* Ni2Si in Pnma, Cd migration by the interstitial mechanism, axes b < a < c: RPBE on r²SCAN geometries (remark: not checked against measurements; the whole cell distorts, so it may depend on the cell's size) energy barrier for migration parallel to [010] 1.33 eV, migration barrier in all three dimensions 1.52 eV, solution energy at the highest saddle point, relative to bulk Cd 6.14 eV
* the reaction RhCp(CO)2* → RhCp(CO)* + CO* on Rh(211): RPBE//rev-vdW-DF2 (remark: the path may not begin at the reactant's pose; it probably has a faster way to split) transition-state energy referenced to the vapour-phase reactant -2.45 eV
* homogeneous gas-phase protolytic reaction between SiBr4 and CH3C(O)OH producing SiBr3OC(CH3)(O) and HBr: PW6B95-D3(BJ)//ωB97X-D3(BJ) (remark: the same calculation in ωB97M-V missed its lab check on activation energies; part of the path wasn't followed, so the barrier may be higher) activation enthalpy ΔH‡ at 298 K for the singlet pathway from isolated reactants 55.2 kJ/mol
* hydroxylated m-HfO2(001) with 7.6 bridging OH/nm², loss peak (mostly the O-H stretch of hydrogen-bonded OH bonded to two Hf) in the infrared difference spectrum (after less before, reacting groups only, field normal to the surface, 20 cm-1 line width) of the step O-H* + MoO2Cl2 → O-MoO2Cl* + HCl, cell area 1.1 nm²: r²SCAN+rVV10 (remark: not checked against measurements; the product may have lower forms) lost infrared intensity, normalised to one cell and quoted for a single line of matching height 11 km/mol
* amorphous In-Ga-Zn oxide (In:Ga:Zn = 1:1:2), O atom (bonded to 1 In, 1 Ga and 2 Zn; 3.05 Å from the defect) at an O vacancy holding one H (charge -1; as H on metal; the missing O was bonded to 1 In, 1 Ga and 2 Zn; nearest metals In at 2.0 Å, Zn at 2.0 Å, Zn at 2.1 Å, Ga at 2.2 Å and Zn at 3.4 Å): LAK on r²SCAN geometries (remark: such values missed their lab check; a learned potential made the glass; metals trap two of the electrons, and in HSE06 such forms are almost never as stable as charge +1) ¹⁷O NMR quadrupolar coupling parameter C_Q -1.35 MHz
* amorphous gallium-zinc oxide (1:5 Ga:Zn), Ga atom (neighbours O at 1.82, 1.86 and 1.93 Å; nearest metal Zn at 2.57 Å; 1.89 Å from the defect) with the most spin in its sphere at an O vacancy holding one H (charge 0; as H on metal; the missing O was bonded to 1 Ga and 2 Zn; nearest metals Zn at 1.6 Å, Ga at 1.9 Å, Zn at 1.9 Å, Zn at 3.1 Å and Zn at 3.5 Å): DFT-r2SCAN (remark: not checked against measurements; a learned potential made the glass; it may ionize in a larger cell; this method's Ga and In couplings were 30 to 70% too small in two measured radicals; the isotropic part lacks core polarization; this form is never the stable one in HSE06) ⁶⁹Ga isotropic hyperfine coupling constant 2057 MHz, smallest-magnitude principal component of the ⁶⁹Ga HFC tensor 1981 MHz, intermediate-magnitude principal value of the ⁶⁹Ga hyperfine tensor 1985 MHz, ⁶⁹Ga hyperfine tensor eigenvalue of greatest magnitude 2206 MHz
* H_i in the interface region of HfO2 on In-terminated InP(001), 4.5 Å into the InP from interface 2, the lower cation-terminated (001) face of InP against HfO2, bonded to 1 H at charge +1, bonded to 1 In at charge -1: TASK (remark: one site in one model; one charge is only metastable; the defect moves or rebonds away from this site; its depth differs with its charge; the same calculation in HSE06 missed its lab check) +1/0 CTL relative to the InP VBM 3.58 eV, +1/-1 CTL relative to the InP VBM 2.11 eV
* gas-phase dissociation Te(NH2)(OtBu) → Te(NH2) + OtBu: ωB97M-V//ωB97X-D3(BJ) (remark: not checked against measurements) BDE(0 K) 2.35 eV
* aluminium in Fm-3m, No. 225, molybdenum atoms randomly occupying aluminum lattice sites, c = 5.8/100 per lattice site: DFT-PBEsol Fermi-level DOS per atom 0.41 states/(eV atom)
* rutile (titanium(IV) oxide), Pd dopant on a Ti site, charge +2, spin 1, about Cs symmetry, nucleus: Ti with 6 O at 1.81 to 2.14 Å, 2.14 Å from the atom with the most spin: r²SCAN on HSE06 geometries (remark: a lower, rearranged state exists) atomic spin population (Voronoi partitioning) -0.034 electrons
* m-zirconium(IV) oxide, Si dopant on a Zr site neighboring an Al dopant on a Zr site, charge 0, spin 1/2, about C1 symmetry, nucleus: O with 1 Si at 1.66 Å and 2 Zr at 2.21 to 2.78 Å, 2.12 Å from the atom with the most spin: DFT-HSE06 (remark: a lower, rearranged state exists) principal component of A(¹⁷O) with the smallest absolute value -10.3 MHz, oxygen-17 hyperfine interaction tensor eigenvalue with the middle absolute value -11.7 MHz, ¹⁷O A-tensor eigenvalue of largest magnitude -199 MHz, core spin-polarisation contribution to A_iso(¹⁷O) 53.1 MHz
* the reaction MoBr4* → MoBr3* + Br* on Mo(110) precovered with 10.7 H per nm², 1.12 nm² cell: RPBE//rev-vdW-DF2 (remark: any barrier to entering the layer is left out) transition-state energy referenced to the vapour-phase reactant -2.16 eV
* sublimation Mg2(C8H11N2)2(tBu)2(s) → Mg2(C8H11N2)2(tBu)2(g) (C8H11N2 has SMILES CC(C)N=Cc1ccc[n-]1), molecular crystal, sp. gr. P-1, Z(primitive) = 1: rev-vdW-DF2 (remark: this method missed its lab check on differences between like compounds; this functional's sublimation energies depend on the pseudopotentials) electronic sublimation energy (no vibrational corrections) 165.0 kJ/mol, enthalpy change on sublimation at 298 K 160.5 kJ/mol, E(unrelaxed isolated molecule) − E(crystal per molecule) 169.6 kJ/mol, energy change upon gas-phase geometry optimization of a molecule extracted from the crystal -4.7 kJ/mol
* InP in F-43m, interstitial H at the In core of the 30° Shockley partial, Burgers vector 1/6⟨112⟩, line along ⟨110⟩, glide plane (111), core structure: glide set, with its core atoms paired along the line, one defect per 16.7 Å of line: HSE06 on r²SCAN geometries (remark: the same calculation in r2SCAN missed its lab check in Si; includes the potential of a charged line, which depends on the cell) defect–dislocation binding energy for q = +1, positive for attraction 1.23 eV
* a single Ir adatom on Ag(100): transition-state theory on RPBE with r²SCAN+rVV10's prefactor (remark: the same calculation in r2SCAN+rVV10 missed its lab check on barriers; functionals disagree on its spin; the prefactor is assumed, and may be tenfold off) adatom-surface atom exchange rate per path at 25 °C 4e+07 s⁻¹, adatom-surface atom exchange rate per path at 100 °C 3.9e+08 s⁻¹, adatom-surface atom exchange rate per path at 250 °C 5.2e+09 s⁻¹, adatom-surface atom exchange rate per path at 400 °C 2.2e+10 s⁻¹
* thermal ALD of RuSi on Ru/Si-terminated CsCl-type RuSi(110) from Ru(Me-amd)2(CO)2, then Si2H6, doses: 10 Pa for 2 s then 100 Pa for 10 s, with 5 s purges, Me-amd: N,N'-dimethylacetamidinate: a mean-field microkinetic model on optB88-vdW//rev-vdW-DF2 (worse than guessing on published processes) (remark: this model missed its lab check; growth from the precursor alone may be false; the model has no sink for the precursor's carbon, so any that stays limits growth; saturation is unsure, as dense layers rebuild the surface; unlimited, CVD-like growth from an endless supply of gas, off the film's composition, with solid Si3N4 favoured) net growth per cycle (GPC) of Ru at 400 °C 0.23 atoms/nm², net growth per cycle (GPC) of Si at 400 °C 0.34 atoms/nm²